First-principles data

Li3RuO4 (P2/c) by r2SCAN meta-GGA => C46 -18.5 GPa